Simulation summary

Q: What does r2SCAN+rVV10 and r2SCAN give for BiSb$_{3}$S$_{6}$ in P2$_{1}$/m, No. 11?
A: The hole polaron mass is 3.4 m_e.

Task: estimate the r2SCAN result for YTiTaIr$_{2}$ in I-4m2, No. 119.
Answer: quadrupole coupling size (Ir) 365 MHz and highest NQR line (Ir) 185 MHz

Task: estimate the HSE06 result for CsPoF$_{6}$ in R-3m, No. 166.
Answer: calculated least direct gap 1.62 eV and calculated band gap with spin-orbit coupling 1.61 eV

Q: What does r2SCAN give for beta-SrCN2 in R-3m (at 300 K)?
A: The frequency below which heat is carried (50%) is 62 cm-1 and the frequency below which heat is carried (90%) is 131 cm-1.

Task: estimate the r2SCAN+SOC result for LiMnSnS$_{4}$ in Imma, No. 74.
Answer: orbital moments (spins along c, Mn) -0.003 μB and orbital moments (spins along b, Mn) 0.005 μB

Q: What does r2SCAN with HSE06 band edges give for S on N's site in Ca4(CN2)N2 in Pnma (site 4c at 0.5 0.25 0.62, in the growth that favours it most) (remark: further charges may be stable)?
A: The formation energy with Fermi level at valence band top (charge +1) is -0.44 eV.

Task: estimate the r2SCAN result for calcite-type AlBO$_{3}$.
Answer: electron polaron mass 1.8 m_e

Q: What does r2SCAN give for TlMnAs3S6 in P31c?
A: The rms displacement at 298 K (Tl, c) is 0.167 Å, the rms displacement at 298 K (Tl, perpendicular to c) is 0.205 Å, the rms displacement at 298 K (Mn, c) is 0.114 Å, the rms displacement at 298 K (Mn, perpendicular to c) is 0.146 Å, the rms displacement at 298 K (As, c) is 0.123 Å and the rms displacement at 298 K (As, perpendicular to c) is 0.148 Å.

Q: What does r2SCAN+SOC give for SrMnSbF in P4/nmm, No. 129?
A: The orbital moments (spins along c, Mn) is 0.033 μB and the orbital moments (spins along a, Mn) is 0.027 μB.

Q: What does r2SCAN with HSE06 band edges give for Al on Hf's site in Ba2HfO4 in I4/mmm (in the growth that favours it most) (remark: further charges may be stable)?
A: The formation energy with Fermi level at valence band top (charge 0) is 1.41 eV and the formation energy with Fermi level at valence band top (charge -1) is 2.46 eV.

Q: What does DD-RSH-CAM give for a H interstitial ($\mathrm{H_{i}}$) in beta-LiAsSe$_{2}$?
A: The transition level above valence band (+1/-1) is 1.09 eV and the transition level below conduction band (+1/-1) is 0.31 eV.

Q: What does r2SCAN+U give for Hg-1212 (Ba$_{2}$CaCu$_{2}$HgO$_{6}$)?
A: The field gradient Vzz (Hg) is -79.1 ×10²¹ V/m², the field gradient's asymmetry (Hg) is 0.00, the quadrupole coupling size (Hg) is 740 MHz and the highest NQR line (Hg) is 370 MHz.

Task: estimate the r2SCAN+rVV10 result for Cs$_{2}$MgHgI$_{6}$ in P1, No. 1.
Answer: field gradient Vzz (Hg) -19.6 ×10²¹ V/m² and field gradient's asymmetry (Hg) 0.89

Q: What does r2SCAN+SOC give for Hf$_{3}$Fe$_{8}$Si in R3m, No. 160?
A: The magnetic anisotropy constant is -0.21 MJ/m³ and the magnetic anisotropy energy is -0.027 meV per magnetic atom.

Task: estimate the r2SCAN+SOC result for ScCo$_{2}$NiB in P4/mmm, No. 123.
Answer: magnetic anisotropy constant 0.22 MJ/m³ and magnetic anisotropy energy 0.040 meV per magnetic atom

Q: What does r2SCAN with HSE06 band edges give for N on O's site in KNa2P3O9 in P-1 (site 2i at 0.15 0.87 0.35, in the growth that favours it most)?
A: The formation energy with Fermi level in mid gap is 1.13 eV.

Task: estimate the r2SCAN result for the 193Ir Mössbauer spectrum of Zr2NbIr in P4/mmm.
Answer: quadrupole splitting (Ir) 4.24 mm/s, field gradient Vzz (Ir) 27.5 ×10²¹ V/m² and field gradient's asymmetry (Ir) 0.00

Q: What does r2SCAN+SOC give for MgV(CO$_{3}$)$_{2}$ in R-3, No. 148?
A: The magnetic anisotropy constant is 0.032 MJ/m³ and the magnetic anisotropy energy is 0.019 meV per magnetic atom.

Q: What does r2SCAN give for Li$_{3}$VO$_{4}$·6H$_{2}$O in R3, No. 146 (at 300 K)?
A: The four phonon percent of heat carrying phonons scattering is 10 and the tunnelling percent of conductivity is 16.

Q: What does r2SCAN+rVV10 give for C$_{8}$H$_{12}$HgN$_{2}$S$_{2}$ in C2/c, No. 15?
A: The field gradient Vzz (Hg) is -39.1 ×10²¹ V/m² and the field gradient's asymmetry (Hg) is 0.63.

Q: What does r2SCAN give for the 197Au Mössbauer effect in ordered AuIn$_{0.5}$Al$_{0.5}$ in R-3m, No. 166?
A: The quadrupole splitting (Au) is -1.68 mm/s, the field gradient Vzz (Au) is -15.8 ×10²¹ V/m² and the field gradient's asymmetry (Au) is 0.00.

Task: estimate the r2SCAN+rVV10 result for I41md NbP(001) on Pm-3m Fe4N(100) (remark: the work of separation and contact potential missed their lab checks).
Answer: work of separation 3.81 J/m², shortest distance across 2.22 Å and contact potential 0.43 eV

Task: estimate the r2SCAN+SOC result for Fe$_{2}$Pd$_{7}$Cu$_{2}$ in C2/m, No. 12.
Answer: orbital moments (spins along [−0.97 0 1], Fe) 0.060 μB, orbital moments (spins along [−0.97 0 1], Cu) 0.003 μB and orbital moments (spins along b, Fe) 0.058 μB

Task: estimate the r2SCAN+U result for Sr$_{2}$MnReO$_{6}$ in P2$_{1}$/c, No. 14.
Answer: elastic constant (C25) 3.1 GPa and elastic constant (C35) 2.4 GPa